At the WC level, AgTi3 (space group P4/mmm, No. 123) (remark: doubtful: it includes the strain energy of another functional's geometry) shows an energy of formation of -0.04 eV per atom.
According to MACE-MPA-0 (machine-learned potential), CdNiSnSe4 (space group I-4) (remark: not the ground state) has a lowest optical phonon at the zone centre (negative if imaginary) of 48.94 cm⁻¹.
According to HSEsol+SOC, RuMo3 (space group Immm, No. 71) has a density of states within about 0.2 eV of the Fermi level of 0.657 states/eV per atom and a mean Fermi velocity of 5.371 10⁵ m/s.
According to OFR2, Al3Cu2Ti (space group P4/mmm, No. 123) has an energy of formation of -0.29 eV per atom.
According to GGA-PBEsol, In2CaP2 (space group R-3m, No. 166) has an energy of formation of -0.61 eV per atom.
At the GGA-PBEsol level, HgBeS2 (space group Cm, No. 8) ((001)-plane biaxial strain: +1.5%) shows a lowest optical phonon at the zone centre (negative if imaginary) of 26.31 cm⁻¹.
According to GGA-PBEsol, Cu3Ag5 (space group P4/mmm, No. 123) has a bulk modulus of 133 GPa.
At the HSE level, AgNb3O8 (space group C2/c) shows a computed band gap of 2.99 eV.
At the r²SCAN level, ZnBeGe2As4 (space group I-4, No. 82) shows a lowest optical phonon at the zone centre (negative if imaginary) of 90.53 cm⁻¹, a mean lattice thermal conductivity at 300 K of 27.34 W/(m K), a lattice thermal conductivity across the c axis at 300 K of 28.12 W/(m K), a lattice thermal conductivity along the c axis at 300 K of 25.77 W/(m K) and a mean lattice thermal conductivity at 300 K with a single isotope of each element of 28.64 W/(m K).
According to r²SCAN+D4, Cd2Mg2SSe3 (space group P3m1, No. 156) ((11-20)-plane biaxial strain: -1%) has a computed smallest direct gap of 1.815 eV.
According to r²SCAN, Ba3Sr3P3I2Cl (space group Cm) (remark: doubtful) has a mean electron mass of 0.48 electron masses.
At the TPSS level, SnZrYC (space group P6_3mc, No. 186) shows an energy of formation of -0.83 eV per atom.
At the revTPSS level, ordered Zn0.25Cd0.75Te (space group R3m, No. 160) shows a computed smallest direct gap of 0.865 eV.
At the r²SCAN level, ZrNbAl6 (space group Cmmm) shows a volume of 16.6 Å³ per atom.
At the r²SCAN level, TiP4 (space group C2/m, No. 12) (lattice parameters set to VP4 values) shows a density of states within about 0.2 eV of the Fermi level of 0.403 states/eV per atom, a Drude plasma energy (mean over directions) of 3.998 eV and a resistivity times mean free path, ρλ (mean over directions) of 16.09 10⁻¹⁶ Ω m².
At the GGA-PBEsol level, AlCuZn2 (space group Cmmm, No. 65) shows a bulk modulus of 102 GPa.